Computed values

adsorbate-free Si(001)-(2×1), reaction SiH3CH3(g) → SiH2CH3* + H* (dissociative adsorption) at facing atoms of two dimer rows (bare Si and bare Si), surface supercell of 2.36 nm²; rev-vdW-DF2//r2SCAN+rVV10 (remark: not checked against measurements); adsorption energy before reaction (negative if bound) -0.55 eV
amorphous SiO2 with 4.1 OH per nm², reaction O-H* + SiMe3(OEt) → O-SiMe3* + EtOH (first ligand exchange), 1.45 nm² cell; r2SCAN+rVV10 (remark: not checked against measurements; one patch of a glass that a learned potential made); adsorption energy before reaction (negative if bound) -1.04 eV; reaction energy (from the separated reactants to the separated products) -0.46 eV; reaction energy (from the separated reactants to the adsorbed products, before desorption) -1.14 eV; desorption energy of the gaseous product 0.68 eV
otherwise H-covered Si0.5Ge0.5(001)-2×1, reaction SiHCl3(g) → SiHCl2* + Cl* (dissociative adsorption) at the two atoms of one dimer (bare Si and bare Si), 2.46 nm² cell; HSE06-D3(BJ)//r2SCAN+rVV10 (remark: not checked against measurements; one random arrangement of the alloy); adsorption energy before reaction (negative if bound) -0.59 eV; reaction energy (from the separated reactants to the product) -2.64 eV